Computed values

[r2SCAN and r2SCAN+rVV10] NbSbF10 (No. 2): highest polar longitudinal frequency = 780 cm-1
[r2SCAN] AgZnCr4Se8 (No. 216): mean on site force constant (Ag) = 84 N/m, mean on site force constant (Zn) = 80 N/m, mean on site force constant (Cr) = 147 N/m, mean on site force constant (Se) = 128 N/m
[r2SCAN + spin-orbit coupling] Ba2CaGa2P4 (No. 12) (remark: The undoped crystal's own electrons and holes change the coefficient by 10 μV/K or more up to 10¹⁹ per cm³ at 600 K and up to 10²⁰ at 900 K, and the second set's often at heavier doping and lower temperature too. Those values, of which some even have their sign reversed, hang on the gap, and on giving electrons and holes the same relaxation time. r2SCAN usually makes a gap too narrow. HSE06 gives these bands a gap of 0.86 eV): undoped Seebeck coefficient (300 K) = -287 μV/K, undoped Seebeck coefficient (600 K) = -187 μV/K, undoped Seebeck coefficient (900 K) = -147 μV/K
[r2SCAN + spin-orbit coupling] YAgF4 (No. 123), free holes (remark: The holes are so heavy that they may hop rather than move in bands, which the calculation assumes): Seebeck coefficient at 900 K (doping 1e+18 per cm³) = 908 μV/K, Seebeck coefficient at 900 K (doping 1e+19 per cm³) = 710 μV/K, Seebeck coefficient at 900 K (doping 1e+20 per cm³) = 511 μV/K, Seebeck coefficient at 900 K (doping 1e+21 per cm³) = 312 μV/K
[HSE06 + spin-orbit coupling] Ag6SiO4(SO4) (No. 141), free holes: Seebeck coefficient at 900 K (doping 1e+18 per cm³) = 332 μV/K, Seebeck coefficient at 900 K (doping 1e+19 per cm³) = 451 μV/K, Seebeck coefficient at 900 K (doping 1e+20 per cm³) = 261 μV/K, Seebeck coefficient at 900 K (doping 1e+21 per cm³) = 82 μV/K
[r2SCAN] ZrSnO4 (No. 65), absolute temperature 600 K: frequency below which heat is carried (50%) = 94 cm-1, frequency below which heat is carried (90%) = 256 cm-1
[r2SCAN] CoV2S4 (No. 12): volume = 16.2 Å³/atom
[r2SCAN + spin-orbit coupling] CaIrIn4 (No. 51), free holes (remark: The undoped crystal's own electrons and holes change the coefficient by 10 μV/K or more up to 10²¹ per cm³ at 300 K, up to 10²¹ at 600 K and up to 10²¹ at 900 K, and the second set's often at heavier doping and lower temperature too. Those values, of which some even have their sign reversed, hang on the overlap, and on giving electrons and holes the same relaxation time. HSE06 gives these bands no gap): Seebeck coefficient at 900 K (doping 1e+18 per cm³) = 3 μV/K, Seebeck coefficient at 900 K (doping 1e+19 per cm³) = 3 μV/K, Seebeck coefficient at 900 K (doping 1e+20 per cm³) = 2 μV/K, Seebeck coefficient at 900 K (doping 1e+21 per cm³) = -1 μV/K